Simulation summary

PBEsol gives LaRhPdSbAs (P4/nmm) a single-crystal elastic constant C33 of 190.3 GPa, a single-crystal elastic constant C44 of 37.36 GPa, a Voigt-Reuss-Hill Poisson ratio ν$_{VRH}$ of 0.354, a longitudinal sound speed in the polycrystalline material of 4.505 km s⁻¹, an aggregate shear-wave velocity V$_{S}$ of 2.143 km s⁻¹ and a Debye characteristic temperature from elastic data of 263.8 K.